DFT results

TaIrSi [Pnma], r2SCAN structure, axes b < a < c by LAK → ballistic conductance per unit area across the (001) plane 0.133 ×10¹⁵ S/m², ballistic conductance per unit area across the (100) plane 0.149 ×10¹⁵ S/m², ballistic conductance per unit area across the (010) plane 0.188 ×10¹⁵ S/m², ballistic conductance per unit area across the (110) plane 0.176 ×10¹⁵ S/m², ballistic conductance per unit area across the (101) plane 0.145 ×10¹⁵ S/m², ballistic conductance per unit area across the (011) plane 0.179 ×10¹⁵ S/m²
hfac ligand loss from Ir(hfac)(CO)* to give Ir(CO)* and hfac* on Ir(211), hfac: hexafluoroacetylacetonate by r2SCAN+rVV10//rev-vdW-DF2 (remark: the same calculation in rev-vdW-DF2 missed its lab check; no saddle was found on the path) → barrier along the proposed path, relative to the adsorbed reactant 0.28 eV
the gas-phase ion-pair formation e⁻ + SnMe(OMe) → Sn(OMe)⁺ + CH3⁻ + e⁻ by ωB97M-V//ωB97X-D3(BJ) (remark: not checked against measurements) → thermodynamic threshold energy at 0 K 8.85 eV
the gas-phase dissociative ionization e⁻ + Ni(CO) → Ni⁺ + CO + 2 e⁻ by B2GP-PLYP-D3(BJ)//ωB97X-D3(BJ) (remark: not checked against measurements) → thermodynamic threshold energy at 0 K 10.46 eV
amorphous indium gallium zinc oxide with an atomic ratio of In:Ga:Zn = 1:1:4, Zn atom (bonded to 4 O; 2.20 Å from the defect) at interstitial H (charge -1; as a hydroxyl; nearest metals Zn at 2.2 Å, Zn at 2.3 Å, In at 2.5 Å, Zn at 2.7 Å and Zn at 2.9 Å) by DFT-r2SCAN (remark: such values missed their lab check; a learned potential made the glass; metals trap two of the electrons, and in HSE06 such forms are almost never as stable as charge +1; includes a lasting rearrangement of the glass) → ⁶⁷Zn quadrupole coupling constant (C_Q) -22.4 MHz, quadrupolar asymmetry parameter ηQ 0.45
*SiHF2 → *SiHF + *F over W(110) by rev-vdW-DF2 → F–Si distance in the transition state, breaking bond 2.25 Å, abs(ν_imag) at the TS, rigid slab 198 cm-1, Bader charge on the adsorbate in the transition state (net) -0.88 e, zero-point energy correction to the forward activation energy -0.03 eV
a-SiO2 surface at a coverage of 4.1 OH/nm², band of the O-H stretch of hydrogen-bonded OH bonded to Si (the higher in wavenumber of 2 such; one mode per cell) at the reacting site before the step O-H* + O-SiCl3* → (O)2SiCl2* + HCl (earlier: SiCl4 binds at O-H and loses Cl as HCl), 1.5 nm² cell by DFT-PBEsol (remark: one small patch, and a learned potential made the glass) → average bond length for the stretching mode 0.980 Å
wurtzite GaN with 33.3% La on the cation sublattice, (0001) film at +2% biaxial strain, one quasi-random Ga32La16N48 cell by DFT-PBEsol (remark: not checked against measurements) → cell length a 3.500 Å, cell parameter c 5.399 Å
the aqueous cleavage of the Si-N bond of Si(NH2)2(OH)-NHSiH3 (a cluster model of silicon nitride) by HF2⁻, 3 further explicit waters, etchant at 1 mol/L, associative path by r2SCAN-D4/SMD//B3LYP-D4 (remark: this method missed its lab check; the change with temperature is unreliable; probably overstates the barrier, as another protonated group would leave first; ωB97M-V's Si-N barriers are far below those from measured etch rates) → log10 of the pseudo-first-order Eyring rate constant per bond in s⁻¹ at 80 °C and 1 mol/L etchant 1.9
low-density a-InGaZnO4 (5.53 g/cm³) with interstitial H, 168-atom sample no. 6 by DFT-r2SCAN (remark: a learned potential made the glass; not checked against measurements) → mean ΔE over all O sites (reference: most stable form found), charge +1 0.81 eV, σE over all O sites, q = +1 0.34 eV
Al3Sc [Pm-3m], Al on Sc's site by RPBE + dilute-defect thermodynamics (remark: not checked against measurements) → apparent defect formation energy at 300 °C, stoichiometric composition 1.54 eV, effective formation energy at 300 °C with 0.2 at.% excess Al 0.07 eV, effective formation energy at 300 °C with 0.2 at.% excess Sc 3.06 eV
gas-phase dissociative electron attachment e⁻ + AlHMe → AlH⁻ + CH3 by ωB97M-V//ωB97X-D3(BJ) (remark: not checked against measurements) → thermodynamic threshold energy at 0 K 1.79 eV
bare Ru(0001) slab, reaction Ru(dmbd)(CO)3 → Ru(dmbd)(CO)2* + CO* (Ru(dmbd)(CO)3 = tricarbonyl(2,3-dimethylbutadiene)ruthenium) at a full inhibitor layer of (dimethylamino)trimethylsilane (bound by SiMe3(NMe2) → SiC5H14N* + ½ H2; 1.9 per nm²), 1.57 nm² cell, gas at 10 Pa by transition-state theory on rev-vdW-DF2//r2SCAN+rVV10 (remark: not checked against measurements; from a constrained structure, not a true saddle; the inhibitors move aside, over an unknown barrier; the rate leaves out the wait in a deeper state, so may be far too fast; the top may be a constrained point on the way into the layer; with estimated vibrations) → log10 of the first-order rate constant for reaction of the adsorbed species, in s⁻¹, at 250 °C -2.1
bare (001) face of TiSi2 in the C54 structure (Strukturbericht notation), MoCl5 adsorbed on a full inhibitor layer of butylphosphonic acid (bound by BuPO3H2 → PC4H10O3* + H*; 3.8 per nm²), 1.57 nm² cell, gas at 10 Pa by transition-state theory on r2SCAN+rVV10 (remark: not checked against measurements; each molecule is taken to wait as the bound ion; the adsorbed precursor is ionized, so this holds only at about one per cell; the slab has a lower form; with estimated vibrations) → log10 of the equilibrium fractional coverage by the intact molecule at 400 °C, ignoring reactions 0.0
unmodified silver (111), ordered monolayer of the carboxylic acid C9H18O2 (R-COOH → RCOO* + ½ H2, R = octyl), 4.63 molecules per nm², 1 per cell by rev-vdW-DF2 (remark: this kind of calculation missed its lab check; such changes were mostly too negative) → work function difference (coated minus uncoated) -0.49 eV
β-Si3N4, (O_i–O_i) defect complex, charge -1, C1 symmetry by HSE06 at r2SCAN's lattice → d_min(O–Si) at the defect 1.589 Å, average distance to 2 neighbouring Si atoms from the defect O whose closest Si is further away 1.660 Å, N–N bond length at the defect 1.358 Å